First-principles data

We ran DFT-r2SCAN on Sc2W3Ge4 (space group P21/c) and found that its occupation n_4p per Ge atom is 3.0 and its barycentre of the filled part of the Ge 4p band referenced to the Fermi energy is -4.18 eV.
When orthorhombic BaNdFe2O5 (space group Pmma) is calculated with r²SCAN+U, the occupation n_2p per O atom is 5.1 and the band center ε_2p − E_VBM of occupied O states is -3.46 eV.
When tetragonal Ti5AlSn2 (space group I4/mcm) is calculated with DFT-r2SCAN, the occupation n_5p per Sn atom is 3.2 and the barycentre of the filled part of the Sn 5p band referenced to the Fermi energy is -2.85 eV.
When Ba3YPt2O9 (space group P-3m1) is calculated with DFT-r2SCAN, the occupation n_5p per Ba atom is 5.9, the barycentre of the filled part of the Ba 5p band referenced to the Fermi energy is -11.25 eV, the occupation n_4d per Y atom is 1.4, the barycentre of the filled part of the Y 4d band referenced to the Fermi energy is -3.55 eV, the occupation n_5d per Pt atom is 7.4 and the barycentre of the filled part of the Pt 5d band referenced to the Fermi energy is -4.36 eV.
When orthorhombic ordered Ba0.75Sr0.25Te (space group Cmmm) is calculated with r²SCAN+rVV10, the occupation n_5p per Ba atom is 6.0, the band center ε_5p − E_VBM of occupied Ba states is -12.54 eV, the occupation n_5s per Te atom is 1.9, the band center ε_5s − E_VBM of occupied Te states is -9.39 eV, the occupation n_5p per Te atom is 5.4 and the band center ε_5p − E_VBM of occupied Te states is -1.04 eV.
When ZrTi2Ni (space group Cmcm) is calculated with DFT-r2SCAN, the occupation n_4d per Zr atom is 3.2, the barycentre of the filled part of the Zr 4d band referenced to the Fermi energy is -1.58 eV, the occupation n_3d per Ti atom is 2.9, the barycentre of the filled part of the Ti 3d band referenced to the Fermi energy is -1.59 eV, the occupation n_3d per Ni atom is 8.7 and the barycentre of the filled part of the Ni 3d band referenced to the Fermi energy is -2.79 eV.
When orthorhombic Sr2GaAsSe5 (space group Cmc21) is calculated with r²SCAN+rVV10, the occupation n_4p per Se atom is 4.8 and the band center ε_4p − E_VBM of occupied Se states is -2.23 eV.
We ran DFT-r2SCAN on cubic YIrP (space group P213) and found that its occupation n_4d per Y atom is 2.1, its barycentre of the filled part of the Y 4d band referenced to the Fermi energy is -2.84 eV, its occupation n_5d per Ir atom is 8.0, its barycentre of the filled part of the Ir 5d band referenced to the Fermi energy is -3.32 eV, its occupation n_3p per P atom is 3.6 and its barycentre of the filled part of the P 3p band referenced to the Fermi energy is -4.97 eV.
When triclinic C24H32Cl12N6O2Pd3 (space group P-1) is calculated with r²SCAN+rVV10, the occupation n_2p per N atom is 3.3, the band center ε_2p − E_VBM of occupied N states is -7.78 eV, the occupation n_1s per H atom is 0.6, the band center ε_1s − E_VBM of occupied H states is -7.21 eV, the occupation n_4d per Pd atom is 8.8 and the band center ε_4d − E_VBM of occupied Pd states is -1.65 eV.
When EuCu6P2 (space group P4/mmm) is calculated with DFT-r2SCAN, the occupation n_5d per Eu atom is 1.8, the occupation n_4f per Eu atom is 6.8, the barycentre of the filled part of the Eu 4f band referenced to the Fermi energy is -0.54 eV, the occupation n_3d per Cu atom is 9.7, the barycentre of the filled part of the Cu 3d band referenced to the Fermi energy is -3.21 eV and the occupation n_3p per P atom is 4.0.
When monoclinic GaAl2N3 (space group Cm) is calculated with DFT-r2SCAN, the occupation n_2p per N atom is 4.5 and the band center ε_2p − E_VBM of occupied N states is -2.47 eV.
When monoclinic Ir2O5 (space group C2/c) is calculated with DFT-r2SCAN, the occupation n_5d per Ir atom is 6.4, the barycentre of the filled part of the Ir 5d band referenced to the Fermi energy is -4.41 eV, the occupation n_2p per O atom is 4.7 and the barycentre of the filled part of the O 2p band referenced to the Fermi energy is -4.84 eV.
When tetragonal Ba2AuZn3Al4 (space group P-4m2) is calculated with DFT-r2SCAN, the occupation n_5p per Ba atom is 6.0, the barycentre of the filled part of the Ba 5p band referenced to the Fermi energy is -13.26 eV, the occupation n_5d per Au atom is 9.6, the barycentre of the filled part of the Au 5d band referenced to the Fermi energy is -5.15 eV, the occupation n_3d per Zn atom is 10 and the barycentre of the filled part of the Zn 3d band referenced to the Fermi energy is -7.34 eV.
We ran r²SCAN+rVV10 on monoclinic C16H14O6Zn (space group P21) and found that its occupation n_2p per O atom is 4.8 and its band center ε_2p − E_VBM of occupied O states is -4.35 eV.
We ran r²SCAN+rVV10 on orthorhombic Sr2CdAsP (space group Cmc21) and found that its occupation n_3p per P atom is 4.8 and its band center ε_3p − E_VBM of occupied P states is -1.74 eV.
When C11H18Cl2N4OPdS (space group P-1) is calculated with r²SCAN+rVV10, the occupation n_2p per N atom is 3.0, the band center ε_2p − E_VBM of occupied N states is -6.06 eV, the occupation n_1s per H atom is 0.6, the band center ε_1s − E_VBM of occupied H states is -5.83 eV, the occupation n_4d per Pd atom is 8.8 and the band center ε_4d − E_VBM of occupied Pd states is -1.89 eV.
We ran r²SCAN+rVV10 on tetragonal ordered Cs0.5Rb0.5CaAs (space group P4mm) and found that its occupation n_4p per As atom is 4.9 and its band center ε_4p − E_VBM of occupied As states is -0.60 eV.
We ran r²SCAN+U on cubic Ra2NiNpO6 (space group Fm-3m) and found that its occupation n_3d per Ni atom is 8.2, its band center ε_3d − E_VBM of occupied Ni states is -2.83 eV, its occupation n_6d per Np atom is 1.8, its band center ε_6d − E_VBM of occupied Np states is -3.33 eV, its occupation n_5f per Np atom is 3.6 and its band center ε_5f − E_VBM of occupied Np states is -1.52 eV.
When orthorhombic ordered Hf0.5Zr0.5Nb7 (space group Cmmm) is calculated with DFT-r2SCAN, the occupation n_5d per Hf atom is 2.9, the barycentre of the filled part of the Hf 5d band referenced to the Fermi energy is -1.55 eV, the occupation n_4d per Zr atom is 3.1, the barycentre of the filled part of the Zr 4d band referenced to the Fermi energy is -1.53 eV, the occupation n_4d per Nb atom is 4.2 and the barycentre of the filled part of the Nb 4d band referenced to the Fermi energy is -1.62 eV.
We ran DFT-r2SCAN on cubic KBa4B3N6 (space group Im-3m) and found that its occupation n_2p per N atom is 4.4 and its band center ε_2p − E_VBM of occupied N states is -2.02 eV.
When tetragonal FeNi6Pd (space group P4/mmm) is calculated with DFT-r2SCAN, the occupation n_3d per Fe atom is 6.6, the barycentre of the filled part of the Fe 3d band referenced to the Fermi energy is -3.56 eV, the occupation n_3d per Ni atom is 8.8, the barycentre of the filled part of the Ni 3d band referenced to the Fermi energy is -2.22 eV, the occupation n_4d per Pd atom is 9.4 and the barycentre of the filled part of the Pd 4d band referenced to the Fermi energy is -3.58 eV.
When monoclinic Rb2ZnPt2O6 (space group C2/m) is calculated with DFT-r2SCAN, the occupation n_2p per O atom is 5.0 and the band center ε_2p − E_VBM of occupied O states is -3.19 eV.
When La2MgIr3As4 (space group P-4m2) is calculated with DFT-r2SCAN, the occupation n_4s per As atom is 1.6, the barycentre of the filled part of the As 4s band referenced to the Fermi energy is -11.95 eV, the occupation n_4p per As atom is 3.6 and the barycentre of the filled part of the As 4p band referenced to the Fermi energy is -4.32 eV.
We ran DFT-r2SCAN on monoclinic NbPd4In (space group C2/m) and found that its occupation n_5p per In atom is 2.2 and its barycentre of the filled part of the In 5p band referenced to the Fermi energy is -3.61 eV.